Within r2SCAN, a sheet of Hf2SnSe6 in C2/m (1 layer) is found to have a CBM depth below vacuum of 5.3 eV.
Within LAK, a (110) slab of potassium fluoride in Pm-3m (13.5 Å thick layer) is found to have a CBM depth below vacuum of 0.4 eV.
Within LAK, a (100) slab of GaB4As5 in Imm2 (3.5 Å thick layer) is found to have a CBM depth below vacuum of 3.9 eV.
Within r2SCAN, the (010) surface of LiTlZnSe2 in C2/m (8.3 Å film) is found to have a CBM depth below vacuum of 2.8 eV.
A (11-20) slab of CdSnAsSb in R3m (4.4 Å thick layer) was studied in MS-PBEl, where its CBM depth below vacuum equals 4.1 eV.
Within r²SCAN+D4, a freestanding sheet of SrTl2O2 in R-3m (2-layer-thick film) is found to have a CBM depth below vacuum of 2.9 eV.
Within HSE06, the (010) surface of Cu2ZnSiO4 in C2/m (4.2 Å film) is found to have a CBM depth below vacuum of 3.9 eV.
A (11-20) slab of magnesium hexafluorostannate in R-3 (8.0 Å thick layer) was studied in PBEsol, where its CBM depth below vacuum equals 4.8 eV.
A (100) slab of Rb2SiH5F in I4mm (5.7 Å thick layer) was studied in HSE06, where its CBM depth below vacuum equals 1.3 eV.
A sheet of TiSn2S2Se4 in C2/m (1 layer) was studied in mBEEF, where its CBM depth below vacuum equals 5.8 eV.
A (0001) slab of Ba2NiF6 (slab thickness of about 9 Å, indexed in the ordered cell, Ba atoms nearest the surface replaced with Sr) was studied in PBEsol, where its CBM depth below vacuum equals 2.8 eV.
A (100) slab of BaH2TeO2F4 in Pmn2_1 (8.2 Å thick layer) was studied in rMS-RPBEl, where its CBM depth below vacuum equals 1.6 eV.